Computed values

* bare Ge(100), with buckled dimers (p(2×2)), N atom (bonded to 2 C and Si, and to Ge of the surface; one of 2 alike) of intact adsorbed SiH(NMe2)3, coverage 0.78 per nm²: r2SCAN+rVV10 shortest N–C bond 1.48 Å, longest N-C bond distance 1.49 Å, N–Si bond length 1.81 Å, adsorbate–surface N–Ge bond length 2.19 Å, height above the topmost non-hydrogen atom of the adsorbate-free surface 1.3 Å
* hydroxylated (-111) surface of monoclinic HfO2 with 2.3 terminal and 2.3 bridging OH groups per nm², N atom (bonded to 2 C and Si, and to Hf of the surface) of intact adsorbed SiH3(NMe2), adsorbate coverage of 0.76 per nm²: r2SCAN+rVV10 shortest N–C bond 1.47 Å, longest N-C bond distance 1.48 Å, N–Si bond length 1.86 Å, adsorbate–surface N–Hf bond length 2.50 Å, height above the topmost non-hydrogen atom of the adsorbate-free surface 0.6 Å
* clean GaN(10-10), N atom (bonded to 2 C and Si, and to Ga of the surface) of intact adsorbed SiH3(NiPr2), adsorbate coverage of 1.01 per nm²: r2SCAN+rVV10 (remark: at best metastable, as a reacted form is lower) shortest N–C bond 1.52 Å, longest N-C bond distance 1.53 Å, N–Si bond length 1.79 Å, adsorbate–surface N–Ga bond length 2.29 Å, height above the topmost non-hydrogen atom of the adsorbate-free surface 2.2 Å